Calculated properties

formula; system; method; remark; result
the second transition state in the aqueous cleavage of the Ge-O bond of Ge(GeH3)2(OH)-OGeH3 (a cluster model of germanium's native oxide) by HCl; "3 further explicit waters, etchant at 1 mol/L, its parts already together, associative path; at this point: Ge-O breaks"; B3LYP-D4/C-PCM; -; "Ge(central)–O(leaving) bond length 2.442 Å; modulus of the imaginary frequency ω_i 96 cm⁻¹"
the second transition state in the aqueous cleavage of the Ge-O bond of Ge(OH)3-OSiH3 (a cluster model of SiGe's oxide) by acid hydrolysis with H3O⁺; "no further explicit waters, etchant at 1 mol/L, associative path; at this point: Ge-O breaks"; B3LYP-D4/C-PCM; the vibrations don't confirm a saddle; "Ge(central)–O(leaving) bond length 3.248 Å; modulus of the imaginary frequency ω_i 25 cm⁻¹"
second transition state for Ge–O bond cleavage in Ge(OH)3-OGe(OH)3 (GeO2 cluster model) by H3PO4 in aqueous solution; "6 further explicit waters, etchant at 1 mol/L, associative path; at this point: H transfer"; B3LYP-D4/C-PCM; -; "Ge(central)–O(leaving) bond length 1.958 Å; modulus of the imaginary frequency ω_i 644 cm⁻¹"
third transition state in the aqueous cleavage of the Ge-O bond of GeF3-OSi(OH)3 (a cluster model of a silicate of Ge) by HF2⁻; "3 further explicit waters, etchant at 1 mol/L, associative path; at this point: 3 H transfers"; B3LYP-D4/C-PCM; -; "Ge(central)–O(leaving) bond length 1.974 Å; modulus of the imaginary frequency ω_i 328 cm⁻¹"
second transition state in the aqueous cleavage of the Ge-O bond of Ge(OH)3-OSiH3 (a cluster model of SiGe's oxide) by H3PO4; "6 further explicit waters, etchant at 1 mol/L, associative path; at this point: H transfer"; B3LYP-D4/C-PCM; -; "Ge(central)–O(leaving) bond length 1.975 Å; modulus of the imaginary frequency ω_i 546 cm⁻¹"
first transition state for hydrolysis of the Ge-O bond of the GeO2 cluster model Ge(OGeH3)2(OH)-OGeH3 in aqueous solution; "3 further explicit waters, in pure water, associative path; at this point: Ge-O forms and 2 H transfers"; B3LYP-D4/C-PCM; -; "Ge(central)–O(leaving) bond length 1.813 Å; modulus of the imaginary frequency ω_i 606 cm⁻¹; d(Ge–O) of the forming bond 1.906 Å; bond angle between the attacking and departing groups 90 degrees"
the third transition state in the aqueous cleavage of the Ge-O bond of Ge(GeH3)(OH)2-OGeH3 (a cluster model of germanium's native oxide) by H2O2 (keeping its O-O bond); "3 further explicit waters, etchant at 1 mol/L, associative path; at this point: Ge-O breaks"; B3LYP-D4/C-PCM; -; "Ge(central)–O(leaving) bond length 2.658 Å; modulus of the imaginary frequency ω_i 63 cm⁻¹"
the first transition state in the aqueous cleavage of the Ge-O bond of Ge(OH)3-OSiH3 (a cluster model of SiGe's oxide) by OH⁻; "2 further explicit waters, etchant at 1 mol/L, associative path; at this point: Ge-O forms and H transfer"; B3LYP-D4/C-PCM; -; "Ge(central)–O(leaving) bond length 1.826 Å; modulus of the imaginary frequency ω_i 105 cm⁻¹; d(Ge–O) of the forming bond 2.281 Å; bond angle between the attacking and departing groups 173 degrees"